Task: estimate the r²SCAN result for HfO2 [C2/m, no. 12].
Answer: average distance from the Hf site to its first coordination shell 2.078 Å